DFT results

## FeAg2ZnO4 (space group P2/m), spins parallel
r2SCAN results
remark: doubtful
volume: 11.8 Å³/atom

## Nb4Sn3 (space group I4/mmm)
PBEsol results
volume: 19.1 Å³/atom

## rhombohedral HfSeI2 (space group No. 160)
LDA results
remark: doubtful: it relaxed to a cell whose proportions differ from the given one's by over 8%
volume: 31.0 Å³/atom

## tetragonal ordered Sc2Si0.5Ge0.5O5 (space group No. 119)
HSE06 results
volume: 12.8 Å³/atom

## triclinic C12H4Cl4Se2S4 (space group No. 2)
r²SCAN+rVV10 results
volume: 15.6 Å³/atom

## rhombohedral InGeSb (space group No. 160)
MS1 results
volume: 26.0 Å³/atom

## tetragonal ordered In0.5Ga0.375Al0.125P (space group No. 115)
PET-OMat-S (machine-learned potential) results
volume: 23.5 Å³/atom

## monoclinic barium iridium oxide (Ba3IrO6) (space group No. 12), -1.2% biaxial strain in the (010) plane
MACE-MPA-0 (machine-learned potential) results
volume: 17.3 Å³/atom